rev-vdW-DF2 on r2SCAN+rVV10 geometries predicts that the reaction Si-C + HCl → Si-Cl + H-C of one molecule with one Si-C bond in hydrogen-free a-SiOC containing 9 at.% carbon (Si₄₂C₁₀O₆₄ cell) (attack at Si with 3 O and 1 C nearest neighbors, breaking a typical 1.89 Å bond to C, which has 4 Si neighbors and bond angles of 107°, 114° and 117° with that bond) (remark: not checked against measurements; the glass is a bond-switching model) has a reactant complex energy with respect to the isolated molecule and the empty glass of 1.02 eV.
r2SCAN+rVV10 gives the etch step (*O)2SiF2 + CF3(g) → (*O)SiF2(CF3) + *O• (CF3• breaking the Si-O back bond, from the Si side; once the site has reacted with 1 HF) on α-cristobalite SiO₂(101) with a surface F concentration of 4.9 × 10¹⁴ atoms/cm² (1.63 nm² supercell) (remark: charges from the smooth valence density) a net charge of the gas-derived atoms at the transition state from Bader analysis of -0.71 e and a Bader charge summed over all atoms from the incoming gas in the adsorbed-product configuration of -0.72 e.
optB88-vdW on rev-vdW-DF2 geometries gives an ordered monolayer of C6H6O (R-OH → RO* + ½ H2, R = phenyl) on clean nickel (111) surface (3.21 × 10¹⁴ molecules/cm², 1 per cell) (remark: this kind of calculation missed its lab check; such changes were mostly too negative; noisy by about 0.05 eV) a work function shift ΔΦ on coating of -1.44 eV.
rev-vdW-DF2//r2SCAN+rVV10 predicts that the reaction N-TiCl3* + N2H4 → N-TiCl2(NHNH2)* + HCl (co-reactant's ligand exchange; following N-H* + TiCl4 → N-TiCl3* + HCl; the grafted Ti is bonded to one N and two NH of the surface) on TiN(111), with a full layer of NH in the places of the next N (0.93 nm² cell) (remark: r2SCAN+rVV10 missed its lab check on barriers) has an E_a from the adsorbed state of 1.54 eV, a transition-state energy relative to the separated reactants of 0.58 eV, a reverse barrier height with respect to an intermediate of 0.07 eV and an overall energy barrier including desorption (largest rise from any state to a later one) of 1.87 eV.
ωB97M-V//ωB97X-D3(BJ) predicts that the gas-phase fragmentation of precursor ion [InBr₃(C₂H₄)]⁻ (a loose complex) to product ion [InBr₃]⁻ by neutral loss of C₂H₄ (remark: not checked against measurements) has a fragmentation energy at 0 K of 0.13 eV.
r2SCAN with HSE06 band edges predicts that vanadium replacing copper in cuprite cuprous oxide (remark: a charge may not be stable; this method missed its lab check on levels) has a ZPL (h⁺ capture at q = 0) of 1.33 eV, a relaxation energy for hole capture in charge state 0 of 0.12 eV, a mean energy of the phonons coupled to hole capture by a centre of charge 0 of 47 meV, a classical barrier for nonradiative hole capture in charge state 0 of 3.17 eV and an emission linewidth at room temperature for hole capture by the 0 charge state of 0.20 eV.
r2SCAN on r2SCAN+rVV10 geometries gives the reaction Ga-O + H2 → Ga-H + H-O of one molecule with one Ga-O bond in non-crystalline Ga₂O₃ (bond selected as typical, Ga–O distance 1.84 Å, first shell of 5 O for the attacked Ga and 3 Ga for the leaving O, Ga–O–Ga angles involving the bond 99°, 129°) (remark: barely checked against measurements; a learned potential made the glass; other bonds change too; probably about 0.2 eV too low, to judge by coupled cluster on molecules; the search is unsure in glasses with a metal; reducing the cations instead may be far more favourable; the attacked bond doesn't fully break) a transition state energy E_TS (referenced to the free gas and pristine glass) of 2.24 eV and an activation barrier ΔE‡ referenced to the molecule's most stable precursor state at the bond of 2.08 eV.
GGA-PBEsol gives sigma-5 (210)[001] symmetric tilt grain boundary in fcc Rh with Pd impurity (0.81 nm² per solute atom) (remark: only its sign in r2SCAN was checked against measurements) a Rice-Wang change in work of separation per solute atom, solute at its most stable site on either fracture surface (negative if embrittling) of -0.42 eV.
RPBE//rev-vdW-DF2 gives IrCl₃* → IrCl₂* + Cl* on Si-terminated IrSi(011) (b < a < c) with 12.7 H nm⁻² preadsorbed (1.57 nm² surface supercell) (remark: it may split as it lands; the barrier may be too high, as the path starts above the reactants' lowest state; no saddle, and the path may rise further) a maximum energy along the proposed reaction path, relative to the adsorbed reactant of 0.93 eV.
GGA-PBEsol gives a single Mo atom adsorbed on a pseudomorphic Ti bilayer on Ta(110) (remark: the same calculation in r2SCAN+rVV10 missed its lab check on metal adatoms; the added element's arrangement is assumed) a ΔE_ads from the free atom (negative = exothermic) of -5.455 eV.
HSE06 ΔSCF on r2SCAN+rVV10 geometries gives a C atom (in CH3; bonded to 3 H, and to Si of the surface) of reacted GaMe3 (split into C2H6Ga (on Si) and CH3 (on Si)) on bare Si(111), with adatoms and rest atoms (2×2) (coverage 0.65 per nm²) (remark: its lab check passed, but had no case like this; the real surface's full reconstruction is left out; other products may be lower) a BE(C 1s) relative to E_vac of the surface prior to adsorption (single-line experimental calibration) of 288.87 eV.
r²SCAN predicts that interstitial Au in amorphous InGaZnO₄ (midgap Fermi level) (remark: not checked against measurements; a learned potential made the glass) has an equilibrium charge state of 1 e.
r²SCAN predicts that an O atom (bonded to 3 In and 1 Zn; 2.79 Å from the defect) at an O vacancy with one H 2.9 Å away (charge -1; as H on metal; the missing O was bonded to 2 In, 1 Ga and 1 Zn; the metals nearest to the vacant site are In at 1.4 Å, Ga at 1.7 Å, In at 2.5 Å, Zn at 2.5 Å and In at 3.6 Å) in In-Ga-Zn oxide (amorphous, 3:1:1 metal atomic ratio) (remark: such values missed their lab check; a learned potential made the glass; metals trap two of the electrons, and in HSE06 such forms are almost never as stable as charge +1) has a nuclear quadrupole coupling constant C_Q of ¹⁷O of 2.87 MHz and an EFG tensor asymmetry of 0.42.
r²SCAN gives Mg_Si-Si_C in 4H-silicon carbide (No. 186) (4H polytype, charge +3, Cs symmetry, local vibrational mode: the 3rd highest of 4, mostly of atoms other than the defect's Si, in a phonon gap) a kinetic energy distribution (KED) fraction for one carbon atom 1.97 Å from the defect's silicon of 0.50, a kinetic energy distribution (KED) fraction for one carbon atom 1.83 Å from the defect's silicon of 0.09, a mode KE fraction on Si at 2.44 Å from the defect Si (maximum over 2 such atoms) of 0.09, a fractional contribution to the mode kinetic energy from the lesser contributor of 2 silicon atoms 2.44 Å from the defect's silicon of 0.07 and a kinetic energy distribution (KED) fraction for one carbon atom 1.82 Å from the defect's silicon of 0.06.
HSE06 on r2SCAN geometries gives an O atom (bonded to 1 Ga and 3 Zn; 3.95 Å from the defect) at an O vacancy holding one H (charge +1; as H on metal; the missing O was bonded to 1 Ga and 3 Zn; nearest metals Zn at 1.8 Å, Zn at 1.9 Å, Zn at 2.8 Å, Ga at 3.0 Å and Zn at 3.2 Å) in non-crystalline Ga-Zn oxide of metal composition Ga:Zn = 1:2 (remark: such values missed their lab check; a learned potential made the glass; includes a lasting rearrangement of the glass) a nuclear quadrupole coupling constant C_Q of ¹⁷O of -3.09 MHz.
optB88-vdW//rev-vdW-DF2 predicts that the reaction Mo(PhEt)2* → Mo(cyclo[C(CHCH3)CHCHCHCHCH])(PhEt)* + H* on Mo(321) precovered with 0.6 PhEt per nm² (1.67 nm² cell, PhEt: ethylbenzene) (remark: the same calculation in rev-vdW-DF2 missed its lab check on clean surfaces' barriers; an adsorbate's ring lies on the surface, and has nearly left its metal) has an activation energy from the adsorbed reactant of 0.65 eV.
r2SCAN+rVV10 with HSE06 band edges predicts that interstitial Pd in stibnite Sb2S3 (Pnma) (in the growth that favours it most, with chemical potentials relative to the elements of -0.71 eV for Pd) (remark: a lower state may be missing; not checked against measurements) has a defect formation energy ΔH_D,q (q = +4, E_F = E_V) of -1.02 eV, a defect formation energy ΔH_D,q (q = +3, E_F = E_V) of -0.62 eV, a defect formation energy ΔH_D,q (q = +2, E_F = E_V) of -0.25 eV, a defect formation energy ΔH_D,q (q = +1, E_F = E_V) of 0.45 eV, a defect formation energy ΔH_D,q (q = 0, E_F = E_V) of 1.11 eV and a defect formation energy ΔH_D,q (q = -1, E_F = E_V) of 2.55 eV.
rev-vdW-DF2 gives the reaction HfCp2Cl2* → HfCpCl2* + (Cp)* on Hf/N-terminated HfN(100) (remark: DFT didn't follow the whole path) a TS Hf···C distance (bond cleavage) of 2.54 Å, a ν‡ (magnitude of the imaginary frequency, fixed slab) of 50 1/cm, a Bader charge on the adsorbate in the transition state (net) of -0.72 e and a zero-point energy correction to the forward activation energy of 0.00 eV.
r2SCAN-D4/SMD//B3LYP-D4 gives the aqueous cleavage of the Si-O bond of Si(OH)3-OSi(OH)3 (a cluster model of SiO2) by HF (2 further explicit waters, etchant at 1 mol/L, associative path) (remark: this method missed its lab check) a ΔG(separated reactants → reactant complex) at 25 °C of -0.9 kJ/mol, a G(TS1) − G(separated reactants) for Si–F bond formation with H transfer at 25 °C of 47.2 kJ/mol, a ΔG of the first intermediate (adduct) vs. separated reactants at 25 °C of 29.5 kJ/mol, a free energy of intermediate 2 (an adduct) with respect to the isolated reactants at 25 °C of 30.4 kJ/mol, a Gibbs free energy of TS3 (Si-O bond cleavage) relative to the separated reactants at 25 °C of 32.7 kJ/mol and a ΔG(separated reactants → product complex) at 25 °C of 0.2 kJ/mol.
optB88-vdW//rev-vdW-DF2 predicts that the elementary step HCHO(ad) → CH₂(ad) + O(ad) on acac-modified Ru(0001) (ligand density 2.5 nm⁻²) (1.59 nm² cell, acac: acetylacetonate) (remark: the same calculation in rev-vdW-DF2 missed its lab check on clean surfaces' barriers; the barrier may be too high, as the path starts above the reactants' lowest state; the clean surface's cell may differ in width) has a transition-state destabilization relative to the clean surface, both energies referenced to the gas (positive = less stable) of 0.31 eV.
LC-ωPBE-D3(BJ)/SMD//B3LYP-D4 predicts that the oxidation of the Si–Si bond in the silicon cluster model SiHF₂-SiH₃ by ClO⁻ in aqueous solution (multistep oxidation in 1 M etchant with 3 extra explicit solvent waters) (remark: this method missed its lab check) has a ΔG(separated reactants → reactant complex) at 25 °C of 28.8 kJ/mol, a ΔG of the first intermediate (adduct) vs. separated reactants at 25 °C of 17.7 kJ/mol, a free energy of intermediate 2 (an adduct) with respect to the isolated reactants at 25 °C of -10.8 kJ/mol, a Gibbs energy of the third transition state relative to the separated reactants (Si-O forms, Si-Si breaks and O-Cl breaks, 25 °C) of 30.2 kJ/mol and a ΔG(separated reactants → product complex) at 25 °C of -495.0 kJ/mol.
r2SCAN+rVV10 gives Zn-Zr co-doped wurtzite Al₀.₇₅Sc₀.₂₅N with 8.33% Zn and 8.33% Zr on the cation sites (cell relaxed to zero stress, single Al₂₈Sc₁₂Zr₄Zn₄N₄₈ SQS, lowest-energy polarization inversion path found with no imposed uniformity, 48 f.u.) (remark: not checked against measurements) an energy barrier for polarization reversal of 68.9 meV per formula unit.
LC-ωPBE-D3(BJ)/SMD//B3LYP-D4 predicts that ethylenediamine-assisted hydrolysis of the Si–O bond in Si(OSiH₃)₃-OH (SiO₂ cluster model) in aqueous solution (3 additional explicit H₂O, etchant at 1 mol L⁻¹, associative reaction path) (remark: this method missed its lab check) has a free energy of activation ΔG_act (25 °C, max. rise from reactants or any prior minimum) of 59.8 kJ/mol and a log10 of the reaction rate per bond in 1/s from the Eyring equation at 25 °C with 1 M etchant of 2.3.
HSE06-D3(BJ)//r2SCAN+rVV10 predicts that the reaction SiH2Cl2(g) → SiH2Cl* + Cl* (dissociative adsorption; SiH2Cl goes to the Ge atom and Cl to the Ga atom) at the two atoms of one dimer (bare Ge and bare Ga) on Ge(001)-(2×1) with all other surface sites capped by H (surface cell area 2.56 nm²) (remark: r2SCAN+rVV10 missed its lab check on barriers; its electronic state is in doubt) has an activation energy of the reverse reaction of 1.20 eV.
HSE06 gives Se_O in ordered Hf₀.₅Zr₀.₅O₂ (No. 4) (ordered alloy, 2a site coordinated by 2 Zr, 1 Hf and 1 O at an average distance of 2.21 Å, chemical potentials set to those of the pure elements) (remark: not checked against measurements) a defect formation energy with E_F halfway between the VBM and CBM of 6.55 eV, a lowest-formation-energy charge state at midgap of 0.00 e, a defect formation energy ΔH_D,q (q = +4, E_F = E_V) of -0.40 eV, a defect formation energy ΔH_D,q (q = +2, E_F = E_V) of 2.32 eV and a defect formation energy ΔH_D,q (q = 0, E_F = E_V) of 6.55 eV.
r²SCAN predicts that a Zn atom (bonded to 4 O; 3.55 Å from the defect) at an O vacancy holding one H (charge -1; as H on metal; the missing O was bonded to 1 In, 1 Ga and 2 Zn; nearest metals Ga at 1.7 Å, Zn at 1.9 Å, Zn at 1.9 Å, In at 2.6 Å and Ga at 3.2 Å) in In-Ga-Zn oxide (amorphous, 4:2:3 metal atomic ratio) (remark: such values missed their lab check; a learned potential made the glass; metals trap two of the electrons, and in HSE06 such forms are almost never as stable as charge +1) has a ⁶⁷Zn NMR quadrupolar coupling parameter C_Q of -26.2 MHz and an EFG tensor asymmetry of 0.72.
r2SCAN+rVV10 gives an O vacancy with added 2 F near the interface of amorphous Al2O3 on SnO(001) (1.1 Å into the a-Al₂O₃ from interface 1) (remark: one site in one model; not checked against measurements) an E_b relative to 2 free F atoms (positive if bound), at fixed charge q = 0 of 12.99 eV, an energy to remove 2 F atoms to the free-atom limit, Fermi level at the top of the SnO valence band of 12.99 eV, a binding energy relative to 2 atomic F (positive if bound), Fermi level at the center of the SnO bandgap of 12.99 eV and an E_b relative to 2 isolated F atoms (E_b > 0 if bound), E_F at the conduction band minimum of SnO of 12.99 eV.
rev-vdW-DF2 on r2SCAN+rVV10 geometries predicts that the reaction Si-Si + HBr → Si-Br + H-Si of one molecule with one Si-Si bond in amorphous Si₄₀C₄₄H₆₀ (SiC:H, [H] = 42 at.%) (min. found across such bonds) (remark: the same calculation in r2SCAN+rVV10 missed its lab check on reaction energies; the glass is a bond-switching model) has a net reaction energy E_rxn (reference: molecule in vacuum and empty glass matrix, negative values favorable) of -0.32 eV.
GGA-PBEsol predicts that the band of the Al-Mo stretch of Mo bonded to four Al, two Cl and O (mixed with the motion of the slab's own bonds; one mode per cell) at the reacting site after the step MoO2Cl2 → MoOCl2* + O* on pristine Al(111) (1.1 nm² supercell) (remark: the product may have lower forms) has an average length of the stretching bonds of 2.599 Å.
r2SCAN molecular dynamics gives one impact of a neutral 25 eV Ar atom on hydroxylated monoclinic HfO₂(-111) with 2.3 singly coordinated and 2.3 bridging OH per nm², after OH-for-Cl exchange at 4.6 per nm² (normal impact, in-plane distance from the aim point 0.71 Å for Cl (height 1.5 Å) and 0.86 Å for Hf (depth 0.8 Å), sample at 0 K, depths referenced to the topmost host atom, negative outward) (remark: one trajectory, not a mean) a depth of the impinging particle after 1.2 fs of simulation time of -5.08 Å, a depth of the impinging particle after 7.1 fs of simulation time of -4.43 Å, a depth of the impinging particle after 13 fs of simulation time of -3.79 Å, a depth of the impinging particle after 19 fs of simulation time of -3.17 Å, a depth of the impinging particle after 24.2 fs of simulation time of -2.74 Å and a depth of the impinging particle after 27.2 fs of simulation time of -2.55 Å.
rev-vdW-DF2 on r2SCAN+rVV10 geometries predicts that the reaction As-As + HF → As-F + H-As of one molecule with one As-As bond in amorphous As2Se3 (at the bond with the lowest transition state found) (remark: barely checked against measurements; a learned potential made the glass; probably about 0.2 eV too low, to judge by coupled cluster on molecules) has an activation barrier ΔE‡ referenced to the molecule's most stable precursor state at the bond of 1.13 eV.
ωB97X-D3(BJ) predicts that the pre-reaction complex of the gas-phase ligand exchange MoOF₄ + Zn(C₂H₅)₂ → MoO(C₂H₅)F₃ + Zn(C₂H₅)F (singlet spin state) has an entropy relative to the separated reactants at 298 K and 1 bar of -166.2 J/(mol K) and a Hirshfeld partial charge summed over the first reactant's atoms of 0.00 e.